crystal & symmetry & system & method & directionally averaged hole effective mass (harmonic mean) [m_e] \\
\hline
AlBP2 & P-4m2 & at 5 GPa & DFT-PBEsol & 0.313 \\